{"formula": "In2AlN3 (indium aluminum nitride)", "sg": "Cmc21", "case": "under biaxial strain of -1.6% in the (100) plane", "xc": "revPBE+D3(BJ)", "mean electron mass [electron masses]": 0.14}
{"formula": "Nb3WO8", "sg": "Immm", "case": "-0.5% uniaxial strain along [010]", "xc": "GGA-PBE", "density of states within about 0.4 eV of the Fermi level [states/eV per atom]": 0.455}
{"formula": "GaBAsSb", "sg": "R3m", "xc": "PET-OMat-S (machine-learned potential)", "lowest optical phonon at the zone centre (negative if imaginary) [cm⁻¹]": 30.54}
{"formula": "CsCu2Cl3 (cesium copper chloride)", "sg": "Cmcm", "case": "under biaxial strain of +4.5% in the (001) plane", "xc": "GGA-PBEsol", "mean electron mass [electron masses]": 0.41}
{"formula": "SiO2", "sg": "Pna21", "case": "+3.6% uniaxial strain along [001]", "xc": "GGA-PBEsol", "lattice constant a [Å]": 5.055, "lattice constant c [Å]": 5.212, "density [g/cm³]": 2.156, "mean distance to the nearest neighbour [Å]": 1.629, "shortest distance from O to its first shell of neighbours [Å]": 1.629, "longest distance from O to its first shell of neighbours [Å]": 1.632, "experiment": "unstrained SiO2 (amorphous, fused quartz glass): density = 2.2 g/cm³ (293 K)"}
{"formula": "La2ScTiO6 (lanthanum scandium titanium oxide)", "sg": "I4/m", "xc": "MACE-MPA-0 (machine-learned potential)", "energy of formation [eV per atom]": -3.5}
{"formula": "VFe3N (vanadium iron nitride)", "sg": "P4/mmm", "xc": "MACE-MPA-0 (machine-learned potential)", "remark": "without LO-TO splitting", "top optical phonon [cm⁻¹]": 557}
{"formula": "Hg2BaPAs", "sg": "P4mm", "xc": "PET-OMAD-S (machine-learned potential)", "elastic constant C11 [GPa]": 69.48, "elastic constant C12 [GPa]": 20.93, "elastic constant C13 [GPa]": 27.43, "elastic constant C33 [GPa]": 54.57, "elastic constant C44 [GPa]": -3.72}
{"formula": "In2GaP3 (indium gallium phosphide)", "sg": "I-4m2", "case": "under biaxial strain of -2% in the (001) plane", "xc": "SevenNet-0 (machine-learned potential)", "energy relative to the unstrained cell [meV/atom]": 5.786, "mean in-plane stress, positive in tension [GPa]": -1.909}
{"formula": "W4Cr3", "sg": "C2/m", "xc": "GGA-PBE", "density of states within about 0.2 eV of the Fermi level [states/eV per atom]": 0.650}
{"formula": "cubic perovskite PbSnO3", "sg": "Pm-3m", "case": "on the lattice of CaSnO3", "xc": "GLLB-SC", "hole mass (harmonic mean over directions) [m_e]": 0.821}
{"formula": "Ge3Si13", "sg": "Cm", "case": "under biaxial strain of +1.6% in the (001) plane", "xc": "GGA-PBE", "lattice constant a [Å]": 13.16, "lattice constant b [Å]": 3.972, "lattice constant c [Å]": 13.43, "density [g/cm³]": 2.807, "mean distance to the nearest neighbour [Å]": 2.392, "shortest distance from Ge to its first shell of neighbours [Å]": 2.432}